crystal  case  functional  remark  result
methylated amorphous SiO2 (a model of SiOCH), with 2.8 Si-CH3 and 1.4 OH per nm²  reaction O-H* + HBpin → O-B(pin)* + H2 (HBpin = pinacolborane), 1.45 nm² cell  rev-vdW-DF2//r²SCAN+rVV10  not checked against measurements; one patch of a glass that a learned potential made; the slab may have a lower form  reaction energy to the adsorbed products, relative to the separated reactants -1.26 eV; ΔE, separated reactants → separated products -1.17 eV; ΔE_des (gaseous product) 0.09 eV
I transfer to the surface, SiI₃OC(CH₃)(CHC(CH₃)(O))* → SiI₂OC(CH₃)(CHC(CH₃)(O))* + I*, on Ni/Si-terminated NiSi(111)  -  RPBE//rev-vdW-DF2  not checked against measurements; a lower, chelated state may have been missed  reaction energy with each species adsorbed separately -1.62 eV